decomposition of SiH4* to SiH3* + H* over silicon-terminated tetragonal MoSi2(112) with preadsorbed fluorine (14.5 atoms/nm²), lateral cell area: 1.24 nm² by optB88-vdW//rev-vdW-DF2 (remark: not checked against measurements; the surface itself rearranges; the layer rearranges into a higher form than its reference, and a lower one may exist; an adsorbed state may be short-lived; the layer has a lower arrangement that the search missed; may include a further rebuilding of the surface) => reaction energy (each species adsorbed separately) 0.15 eV
AlH2(CH3)(ads) → AlH(CH3)(ads) + H(ads) on Al3Sc(111) with mixed Al/Sc termination by rev-vdW-DF2 (remark: this method puts whole depositions too far uphill) => reaction energy (each species adsorbed separately) -0.36 eV
the reaction Ti(N(CH3)2)4* + H* → Ti(N(CH3)2)3* + HN(CH3)2* on Al-terminated Al3Ti(110) by rev-vdW-DF2 (remark: this method puts whole depositions too far uphill) => reaction energy (each species adsorbed separately) -1.19 eV
the reaction AlHCl* → AlCl* + H* on W(110) by RPBE//rev-vdW-DF2 (remark: this method puts whole depositions too far uphill) => reaction energy (each species adsorbed separately) -0.16 eV
decomposition of surface-bound CH2NH to surface-bound CH2 and NH on aluminum-terminated RuAl(100) by r²SCAN+rVV10//rev-vdW-DF2 (remark: not checked against measurements) => reaction energy (each species adsorbed separately) 0.21 eV
Cl loss from cyclo[CH(SiCl3)CHCHCHCH]* to the surface, giving cyclo[CH(SiCl2)CHCHCHCH]* + Cl*, on Co/Si-terminated CoSi2(110) by optB88-vdW//rev-vdW-DF2 (remark: not checked against measurements) => reaction energy (each species adsorbed separately) -0.69 eV
the reaction C2H5* → CH3CH* + H* on Al-terminated γ-TiAl(110) by optB88-vdW//rev-vdW-DF2 (remark: not checked against measurements) => reaction energy (each species adsorbed separately) -0.44 eV
reaction cyclo[C(CH2CH3)(O)CHCHCHCHCH]* → PhEt* + O* on Mo(110), PhEt: ethylbenzene by r²SCAN+rVV10//rev-vdW-DF2 (remark: not checked against measurements) => reaction energy (each species adsorbed separately) -1.88 eV
splitting of adsorbed CH into C and H adatoms on Al/Ni-terminated NiAl(110) by r²SCAN+rVV10//rev-vdW-DF2 (remark: not checked against measurements) => reaction energy (each species adsorbed separately) 0.14 eV
reaction RuCl(CO)3* → RuCl(CO)2* + CO* on Ru/Si-terminated CsCl-type RuSi(110) by optB88-vdW//rev-vdW-DF2 (remark: this method puts whole depositions too far uphill) => reaction energy (each species adsorbed separately) -0.43 eV
reaction N2H4* → 2 NH2* on Ir(111) precovered with 1.2 (MeCp) per nm², lateral cell area: 1.61 nm² by rev-vdW-DF2 (remark: not checked against measurements) => reaction energy (each species adsorbed separately) -1.10 eV
otherwise adsorbate-free Al0.25Ga0.75N(10-10) surface, reaction CH3* + H* → CH4(g) (recombinative desorption) at two bonded surface atoms (Ga-CH3 and N-H), lateral cell area of 1.29 nm² by rev-vdW-DF2//r²SCAN+rVV10 (remark: not checked against measurements; one random arrangement of the alloy) => reaction energy (to the separated products) 1.53 eV, reaction energy (to the adsorbed products, before desorption) 1.33 eV, desorption energy of the gaseous product 0.20 eV
amorphous phase of Si2N2O, reaction Si-O + H2 → Si-H + H-O of one molecule with one Si-O bond, a single 1.64 Å bond, picked for its low TS energy, between the attacked Si (bound to 1 O, 3 N) and the leaving O (bound to 2 Si, bond angle 115°) by r²SCAN+rVV10 (remark: this method missed its lab check on reaction energies; a learned potential made the glass; the attacked bond doesn't fully break) => reaction energy (from the free gas and the empty glass, negative if favourable) 1.07 eV
Si(001)-(2×1)-H surface in which the nearest equivalent top-layer site not bonded to the reaction site holds one P atom, reaction H* + H* → H2(g) (recombinative desorption) at neighbouring atoms of two dimers in one row (Si-H and Si-H), no H bonded to P, surface unit cell of 2.36 nm² by r²SCAN+rVV10 (remark: not checked against measurements) => reaction energy (to the separated products) 2.30 eV, reaction energy (to the adsorbed products, before desorption) 2.26 eV, desorption energy of the gaseous product 0.04 eV
SiHF2(ads) → SiHF(ads) + F(ads) on Si-terminated C54-phase TiSi2(111) by r²SCAN+rVV10//rev-vdW-DF2 (remark: not checked against measurements) => reaction energy (each species adsorbed separately) 0.23 eV
amorphous HfO2 with 6.7 OH per nm², reaction [C2H5O]* + HfI4 → I* + [C2H5O]HfI3 at a full inhibitor layer of ethanol (bound by EtOH + OH* → C2H5O* + H2O; 5.9 per nm²), 1.19 nm² cell by rev-vdW-DF2//r²SCAN+rVV10 (remark: not checked against measurements; in the adsorbed product the ligand only bridges to the surface; one patch of a glass that a learned potential made) => reaction energy (from the separated reactants to the adsorbed products) -0.06 eV
2×1-reconstructed Si(001) with rebonded SB steps and no spectator adsorbates, reaction H* + H* → H2(g) (recombinative desorption) at the two atoms of the upper terrace's last dimer (Si-H and Ge-H), lateral cell area of 4.73 nm² by rev-vdW-DF2//r²SCAN+rVV10 (remark: not checked against measurements; other bonds change too; the steps were kept buckled, though a level form with spins is lower in some methods) => reaction energy (to the separated products) 1.25 eV
Ta(CH3C(CH2)CH3)(CH3)3Cl(ad) → Ta(CH3)3Cl(ad) + CH3C(CH2)CH3(ad) on Al3Ta(110) (Al-terminated) by optB88-vdW//rev-vdW-DF2 (remark: this method puts whole depositions too far uphill) => reaction energy (each species adsorbed separately) -1.13 eV
otherwise clean Si(001) 2×1 surface with one C atom in the nearest equivalent outermost-layer site not bonded to the site, reaction SiH2Cl* → SiHCl* + H* (decomposition of an adsorbed fragment; the group's H moves to a surface Si atom that is three or more bonds from its site, and its Si atom bonds to a surface C atom that is two bonds from its site) at the two atoms of one dimer (Si-SiH2Cl and Si-Cl), lateral cell area of 2.36 nm² by HSE06-D3(BJ)//r²SCAN+rVV10 (remark: not checked against measurements; its electronic state is in doubt; the reference surface relaxed to a lower form) => reaction energy -0.52 eV, reaction energy (to the product, at the best site found) -0.72 eV
Al(N(CH3)2)F2* decomposition to Al(N(CH3)2)F* + F* over the Al/Rh-terminated (110) surface of RhAl by rev-vdW-DF2 (remark: this method puts whole depositions too far uphill) => reaction energy (each species adsorbed separately) 0.66 eV
Rh(CO)4(ads) → Rh(CO)3(ads) + CO(ads) on O-covered Rh(111), initial O coverage 4.0 atoms nm⁻², lateral cell area: 1.01 nm² by r²SCAN+rVV10//rev-vdW-DF2 (remark: this method puts whole depositions too far uphill; a ligand is bound by another atom than usual; the layer rearranges into a higher form than its reference, and a lower one may exist; the search may have missed a lower arrangement of the layer; the slab's lower magnetic state isn't used) => reaction energy (each species adsorbed separately) -0.57 eV
dissociation of adsorbed Mo(CO) into adsorbed Mo and adsorbed CO on the Si-terminated Mo3Si(110) surface by r²SCAN+rVV10//rev-vdW-DF2 (remark: this method puts whole depositions too far uphill) => reaction energy (each species adsorbed separately) 0.14 eV
reaction NH3* → NH2* + H* on Ru(0001) precovered with 2.9 tmm per nm², 1.02 nm² cell, tmm: trimethylenemethane by r²SCAN+rVV10//rev-vdW-DF2 (remark: not checked against measurements) => reaction energy (each species adsorbed separately) -0.41 eV
Cu2O(100) model of the Cu native oxide, with 5.6 bridging OH sites per nm², reaction O-H* + Ru(tmm)(CO)3 → O-Ru(CO)3(tmm·H)* (Ru(tmm)(CO)3 = tricarbonyl(trimethylenemethane)ruthenium), slab cell with a surface area of 1.43 nm² by optB88-vdW//r²SCAN+rVV10 (remark: not checked against measurements) => reaction energy (from the separated reactants to the adsorbed products) -0.41 eV